Calculations on PtSn₂S₄Se₂ in P3m1 with rVV10 yield an average volume per atom of 23 Å³/atom.